1. β-Si3N4(0001) with 6.0 NH2/nm² and 6.0 NH/nm², band of the rock of SiH3 bonded to N (mixed with the bend of NH bonded to two Si; one mode per cell) at the reacting site after the step N-H* + SiH3(NiPr2) → N-SiH3* + HNiPr2, 1.5 nm² cell: PBEsol (remark: not checked against measurements; the product may have lower forms; rough, from few k-points) infrared intensity (per cell, summed over both in-plane directions) 69 km/mol